DFT results

trigonal Co2Sn2Si [P-3m1, no. 164] | MACE-MPA-0 (machine-learned potential) | minimum optical phonon frequency ω_min at the Γ point (imaginary modes negative) 89.43 cm^-1
monoclinic Al3Tl2P3S3 [Pm, no. 6] | r²SCAN | minimum optical phonon frequency ω_min at the Γ point (imaginary modes negative) 29.65 cm^-1
rhombohedral ScCd3AlO6 [R3m, no. 160], external pressure of 16 GPa | HSE06 | minimum optical phonon frequency ω_min at the Γ point (imaginary modes negative) -36.22 cm^-1
cubic antiperovskite Ca3GeO [Pm-3m, no. 221], +1.5% [001] uniaxial strain, lateral dimensions fixed | PET-OMat-S (machine-learned potential) | minimum optical phonon frequency ω_min at the Γ point (imaginary modes negative) 95.91 cm^-1
orthorhombic RbKLiTiOF5 [Imm2, no. 44] | PBEsol | minimum optical phonon frequency ω_min at the Γ point (imaginary modes negative) 92.16 cm^-1 | ⟨ε_∞⟩ 2.518 | zero-frequency electronic refractive index (directional average) 1.587
TlMgGaI2Br4 [C2] | PBEsol | minimum optical phonon frequency ω_min at the Γ point (imaginary modes negative) 27.73 cm^-1 | ⟨ε_∞⟩ 4.647 | zero-frequency electronic refractive index (directional average) 2.156
orthorhombic ScMoN3 [Cmcm, no. 63], at the lattice parameters of YMoN3 | PET-OMAD-S (machine-learned potential) | minimum optical phonon frequency ω_min at the Γ point (imaginary modes negative) 84.87 cm^-1
cubic indium vanadate [F-43m, no. 216], at the lattice parameters of InTaO4 | HSE06 | minimum optical phonon frequency ω_min at the Γ point (imaginary modes negative) 152.2 cm^-1
Ru4Zn3NiP4 [P-43m] | PBEsol | minimum optical phonon frequency ω_min at the Γ point (imaginary modes negative) 91.77 cm^-1
tetragonal HfZr2Cu [P4/mmm, no. 123], under biaxial strain of +0.8% in the (001) plane | HSE06 | minimum optical phonon frequency ω_min at the Γ point (imaginary modes negative) 98.67 cm^-1
SrMo2Si2C [P4/mmm] | PBEsol | minimum optical phonon frequency ω_min at the Γ point (imaginary modes negative) 139.2 cm^-1 | ab-plane electron-phonon resistivity at 300 K 25.79 μΩ·cm | c-axis electron-phonon resistivity at 300 K 82.65 μΩ·cm | λ_ep 0.410 | electronic mean free path at T = 300 K 5.411 nm
BaCu4As2 [Cmmm], on the lattice of BaCu4P2 | r²SCAN | minimum optical phonon frequency ω_min at the Γ point (imaginary modes negative) 54.63 cm^-1